Computed values

Ca2Pt2Zn [Immm, orthorhombic] by r2SCAN+rVV10 → shear modulus 39 GPa, Young's modulus 102 GPa